According to PBEsol ΔSCF on r²SCAN+rVV10 geometries, a surface Ga atom (bonded to 3 O, and to N of the adsorbate; 1.2 Å below the adsorbate-free surface's top heavy atom) beside the adsorbed product of the step O-Zr(NEtMe)3* + H2O → O-Zr(NEtMe)2(OH)* + HNEtMe (earlier: Zr(NEtMe)4 binds at O-H and loses NEtMe as HNEtMe) on a-InGaZnO$_4$ functionalized with OH at 6.9 groups/nm² (coverage 0.86 × 10¹⁴ cm⁻²) (remark: its lab check passed, but had no case like this; one small patch, and a learned potential made the glass; the surface is metastable, as it has a lower form; the product may have lower forms) has a core-level Ga 2p3/2 binding-energy shift (relative to the substrate's own line) of 0.36 eV.